{"compound": "WO2Te", "space_group": "P4/mmm", "method": "PET-OMat-S (machine-learned potential)", "bulk elastic modulus [GPa]": 93}